Calculated properties

- wurtzite AlN (P63mc), S on N's site, charge 0, spin 1/2, about Cs symmetry, nucleus: N with 4 Al at 1.86 to 1.90 Å, 1.88 Å from the atom with the most spin, mean of 2 alike: HSE06 principal ¹⁴N hyperfine value (smallest in size) 34.5 MHz, principal ¹⁴N hyperfine value (middle in size) 34.8 MHz, principal ¹⁴N hyperfine value (largest in size) 41.2 MHz, core-polarization part of the isotropic ¹⁴N hyperfine coupling -1.40 MHz
- V_O–S complex near the o-Hf0.5Zr0.5O2(100)/a-SiO2 interface, orthorhombic Hf0.5Zr0.5O2 side, distance to interface 1 = 0.7 Å: HSE06 (remark: one site in one model; a lower state of another sort isn't counted; not checked against measurements) binding energy (positive if bound) relative to a free S atom (charge +2 before and after) 0.82 eV, binding energy (positive if bound) relative to a free S atom (Fermi level at mid-gap of orthorhombic Hf0.5Zr0.5O2) 1.31 eV
- solid Ir(cod)(C5H5), molecular crystal, sp. gr. P21/c, Z(primitive) = 4, assumed isotypic with the Co analogue: PBE0-D4//rev-vdW-DF2 (remark: the same calculation in rev-vdW-DF2 missed its lab check on differences between like compounds) sublimation enthalpy at 298 K 91.6 kJ/mol
- a single Nb adatom on Al(111): transition-state theory on PBEsol with r²SCAN+rVV10's prefactor (remark: the same calculation in r2SCAN+rVV10 missed its lab check on barriers; functionals disagree on its spin; the prefactor is assumed, and may be tenfold off) rate per path of exchange with a surface atom (25 °C) 20000 s⁻¹, rate per path of exchange with a surface atom (100 °C) 850000 s⁻¹, rate per path of exchange with a surface atom (250 °C) 6.1e+07 s⁻¹, rate per path of exchange with a surface atom (400 °C) 6.5e+08 s⁻¹